| compound | space group | functional | result |
|---|---|---|---|
| Rb4Mn3SnCl12 | Im-3m | r²SCAN+U+rVV10 | avg. Bader charge (Rb) 0.89 e; avg. Bader charge (Mn) 1.46 e; avg. Bader charge (Sn) 1.37 e; avg. Bader charge (Cl) -0.78 e |
| Ca2CoPdO5 | Cmc21 | r²SCAN+U | avg. Bader charge (Ca) 1.58 e; avg. Bader charge (Co) 1.31 e; avg. Bader charge (Pd) 1.38 e; avg. Bader charge (O) -1.17 e |
| AcPaNi2Si2 | P-3m1 | DFT-r2SCAN | avg. Bader charge (Ac) 1.60 e; avg. Bader charge (Pa) 1.65 e; avg. Bader charge (Ni) -0.73 e; avg. Bader charge (Si) -0.90 e |
| La6SbAs2P3 | C2/m | r²SCAN+rVV10 | avg. Bader charge (La) 1.68 e; avg. Bader charge (Sb) -1.53 e; avg. Bader charge (As) -1.67 e; avg. Bader charge (P) -1.74 e |
| NiSi64 | R-3m | DFT-r2SCAN | avg. Bader charge (Ni) -0.28 e; avg. Bader charge (Si) 0.00 e |
| PtAlGe | F-43m | DFT-r2SCAN | avg. Bader charge (Pt) -2.37 e; avg. Bader charge (Al) 2.07 e; avg. Bader charge (Ge) 0.30 e |
| CaPd2Sn | P63/mmc | DFT-r2SCAN | avg. Bader charge (Ca) 1.41 e; avg. Bader charge (Pd) -0.81 e; avg. Bader charge (Sn) 0.22 e |
| ordered Hf0.2Zr0.8Fe | P4/mmm | DFT-r2SCAN | avg. Bader charge (Hf) 1.24 e; avg. Bader charge (Zr) 1.23 e; avg. Bader charge (Fe) -1.24 e |
| YZn6Ga2 | P4/mmm | DFT-r2SCAN | avg. Bader charge (Y) 1.63 e; avg. Bader charge (Zn) -0.05 e; avg. Bader charge (Ga) -0.67 e |
| TaCoAl2 | P4/mmm | DFT-r2SCAN | avg. Bader charge (Ta) -0.23 e; avg. Bader charge (Co) -2.40 e; avg. Bader charge (Al) 1.32 e |
| Zn3Al5 | P4/mmm | DFT-r2SCAN | avg. Bader charge (Zn) -0.18 e; avg. Bader charge (Al) 0.11 e |
| Li4Re3O8 | R-3m | DFT-r2SCAN | avg. Bader charge (Li) 0.90 e; avg. Bader charge (Re) 2.04 e; avg. Bader charge (O) -1.21 e |